With optPBE-vdW, we obtain for FeSc₅(1 0 0) [C2/m] (20.4-Å-thick slab) a density of electronic states g(E) within roughly 0.2 eV on either side of the Fermi level of 1.342 states/eV per atom.
Calculations on Hf2TaS3Te3 [Cm] with HSE03 yield a density of electronic states g(E) within roughly 0.2 eV on either side of the Fermi level of 0.343 states/eV per atom.